Calculated properties

Crystal & Symmetry & System & Functional & Remark & Result \\
\hline
InGaZnO4 (R3m) with [Ge_Zn] = 4.9×10²⁰ cm⁻³ (4% of all Zn sites) & - & crystal with separate Ga and Zn layers, neutral dopants in a periodic supercell, undoped r2SCAN lattice parameters, without SOC & LAK on r2SCAN geometries & the same calculation in HSE06 missed its lab check & Fermi level above the valence band edge 3.040 eV; rise of the absorption edge 1.072 eV; optical effective mass of the electrons 0.399 m_e; unscreened plasma energy 1.84 eV \\
cubic Y2O3 & Ia-3 & F on O's site, net spin 1 μB at charge 0 and 0 μB at charge -1, in a metastable form at charge 0 & HSE06 hybrid DFT & it has rearranged away from the named sites; such barriers missed their lab check, and real ones can be far lower & classical capture barrier from the configuration-coordinate curves (electron capture at charge 0) 0.01 eV; Marcus capture barrier (electron capture at charge 0) 0.01 eV \\
the aqueous reaction NH2OH + SiH(SiH3)(OSiH3)2 → Si(ONH2)(SiH3)(OSiH3)2 + H2 & - & undissociated molecules at 1 mol/L in pure water, no explicit solvent & ωB97M-V/SMD//B3LYP-D4 & checked against only a few measurements & Gibbs energy of reaction at 25 °C -82.8 kJ/mol; electronic energy of reaction -87.8 kJ/mol \\
ferroelectric orthorhombic hafnia & - & complex formed by Mg substituting for Hf and La substituting for Hf, charge 0, spin 1/2, about C1 symmetry, nucleus: La with 8 O at 2.19 to 2.99 Å, part of the defect, 4.04 Å from the atom with the most spin & DD-PBE0 on HSE06 geometries & the electron may be partly the host's own & net spin on the atom (in its Voronoi cell) 0.000 electrons \\